First-principles data

| crystal | case | theory | result |
|---|---|---|---|
| atomic O adlayer on Cu(111) | simulation cell of 0.9 nm² in the surface plane | optB88-vdW//rev-vdW-DF2 | mean reaction energy per adsorbate for forming the adlayer from O2(g), at 1.1 nm⁻² -1.78 eV; mean reaction energy per adsorbate for forming the adlayer from O2(g), at 4.4 nm⁻² -1.79 eV |
| gaseous nBuSH | name: 1-butanethiol | CCSD(T)//ωB97X-D3(BJ) | ionisation energy (vertical) 9.19 eV; adiabatic ionization energy 9.06 eV |